| formula | case | functional | remark | change in vacuum level on surface modification, aligned to the potential in the slab interior [eV] |
|---|---|---|---|---|
| initially bare AlN(10-10), after adsorbing 8.6 H per nm² | 0.93 nm² cell | RPBE//r²SCAN+rVV10 | - | 0.81 |
| rearranged, fluorinated (1̄11) surface of monoclinic ZrO₂ with fluorine on it, after adsorbing 4.5 molecules of HF per square nanometer | lateral cell area of 1.33 nm² | RPBE//r²SCAN+rVV10 | a rebuilt layer, which a real surface needn't reach | -0.22 |